DFT results

- Ba4GaTaO8 (No. 65): DFT-PBEsol compression modulus 110 GPa
- WIr2Al, (110) thin film, about 10 Å thick, with silver in place of the outermost aluminum: DFT-PBEsol mean density of states in a window of roughly ±0.2 eV centred on EF 0.587 states/eV per atom
- Ta2WAl (No. 123): PET-MAD-S 1.6 (machine-learned potential) shear modulus (VRH average) 77.51 GPa, Young's modulus E in the Hill approximation 202.9 GPa, elastic stiffness coefficient c11 248.2 GPa, elastic stiffness coefficient c12 146.8 GPa, elastic stiffness coefficient c13 131.1 GPa, elastic stiffness coefficient c33 276.3 GPa
- BaGaBO3F2 (No. 176), gallium-site cadmium (Cd_Ga), site fraction 1/6: DFT-HSE06 calculated maximum bandgap in the neighbourhood of the Fermi energy 5.766 eV, calculated energy gap between occupied and unoccupied states 0.000 eV, total spin moment ms of the cell 1 μB, maximum site-projected spin moment 0.205 μB
- (101) RuIrCu surface (No. 129), film 10.4 angstroms in thickness: DFT-r2SCAN E_surf 2.7 J/m²
- (010) NiCu5 surface (No. 38), film 7.5 angstroms in thickness: DFT-r2SCAN E_surf 1.9 J/m²
- Sc3Sn4Si (No. 174): DFT-r2SCAN calculated density 5.789 g/cm³, average nearest-neighbor distance 2.813 Å, a-axis length 7.328 Å, cell length c 3.934 Å, average distance d_avg from Si to the 2 nearest atoms 2.742 Å, average distance d_avg from Sn to the 2 nearest atoms 2.840 Å
- InGa2Al2P5 (Cm), neutral Ga vacancy (site 1 of 2), 30-atom cell: r²SCAN+D4 calculated maximum bandgap in the neighbourhood of the Fermi energy 1.769 eV, calculated energy gap between occupied and unoccupied states 0.000 eV
- V2Pt3Se5Te5 (No. 8): rVV10 calculated band-gap energy 0.0 eV
- A15 Nb3Ir, niobium-site lutetium (Lu_Nb), dopant: Lu, 8.33%: HISS mean density of states in a window of roughly ±0.4 eV centred on EF 0.380 states/eV per atom
- Hf3NbV8 (No. 8), neutral missing hafnium atom (Va_Hf) (next to 3 Hf, 1 Nb and 12 V), supercell size: 36 atoms: DFT-PBEsol (remark: doubtful: it relaxed to a cell whose proportions differ from the given one's by over 8%) mean density of states in a window of roughly ±0.4 eV centred on EF 1.494 states/eV per atom
- Sn2Si5Ge7 (I-4m2), Sb substituting for Ge (site 1 of 4), 1 in 14: TASK calculated maximum bandgap in the neighbourhood of the Fermi energy 0.316 eV, calculated energy gap between occupied and unoccupied states 0.000 eV
- Y8Bi2Te3S3 (No. 12): OFR2 (remark: doubtful: it includes the strain energy of another functional's geometry) ΔE_mix vs. Cmmm Y4BiTe3 and Cmmm Y4BiS3 64.97 meV per atom
- CaZn2AlSi (No. 119): r²SCAN+rVV10 mean density of states in a window of roughly ±0.2 eV centred on EF 0.175 states/eV per atom
- Sr2LuBiO6 (P21/c), (010) surface, 11.9 Å film: DFT-HSE06 calculated band-gap energy 2.5 eV
- Y6Ge2As3Se (No. 2): SG4 mean density of states in a window of roughly ±0.4 eV centred on EF 0.367 states/eV per atom
- Mg2HgZn3S6 (Cm), Sb substituting for Zn (site 3 of 3), 1 in 9: r²SCAN+rVV10 total spin moment ms of the cell 1 μB, maximum site-projected spin moment 0.339 μB
- (010) TiNi2CuAl2 surface (No. 38), film 8.5 angstroms in thickness: MVS mean density of states in a window of roughly ±0.2 eV centred on EF 0.613 states/eV per atom
- Ti2PdSi2 (No. 12), neutral missing titanium atom (v_Ti) (site 1 of 2), 30-atom cell, μi = μi(pure element): DFT-PBEsol formation energy E_f 2.8 eV
- FeCo2Ga4 (No. 139): DFT-r2SCAN (remark: doubtful) spin polarisation near the Fermi level -39.49 %, maximum site-projected spin moment 1.934 μB
- (001) TaAlB surface (No. 63), film 7.7 angstroms in thickness: HISS calculated band-gap energy 0.0 eV
- Al4PAs2Sb (I-42m), (100) surface, 8.6 Å film: SG4 E_surf 1.1 J/m²
- (11-20) V4ZnC2S surface (No. 187), film 7.5 angstroms in thickness: DFT (LDA) electron work function 4.4 eV
- CoCuIn (No. 63), cobalt-site platinum (Pt_Co), site fraction 1/8: DFT-HSE06 mean density of states in a window of roughly ±0.4 eV centred on EF 0.278 states/eV per atom, spin polarisation near the Fermi level -1.20 %, total spin moment ms of the cell 1.966 μB, maximum site-projected spin moment 1.994 μB
- ScRhAu2 (No. 123), scandium-site tungsten (W_Sc), site fraction 1/8: SevenNet-0 (machine-learned potential) energy of substitution 3.2 eV
- Ca2Pt4ZnSn3 (C222), In substituting for Sn (4-fold site), 1 in 9: DFT-PBEsol mean density of states in a window of roughly ±0.4 eV centred on EF 0.493 states/eV per atom
- Cu2CdSnSTe3 (No. 8), tellurium-site arsenic (As_Te) (site 2 of 2), site fraction 1/12: DFT (LDA) (remark: doubtful: it includes the strain energy of another functional's geometry) energy of substitution 0.6 eV
- Mg5Zn7Ge6O24 (P1): DFT-PBEsol static k value 7
- ScNiAlO4 (Imma): r²SCAN+rVV10 (remark: not the ground state) maximum site-projected spin moment 1.667 μB
- (010) TaNb2Mo3 surface (No. 65), film 4.6 angstroms in thickness: HISS+SOC electron work function 4.7 eV
- (010) Pt7Cu4 surface (No. 2), film 13.8 angstroms in thickness: DFT-PBEsol mean density of states in a window of roughly ±0.2 eV centred on EF 1.016 states/eV per atom
- Ba2Cu3VS6 (C2/c), P substituting for S (4-fold site), 1 in 12: MACE-MPA-0 (machine-learned potential) energy of substitution 0.9 eV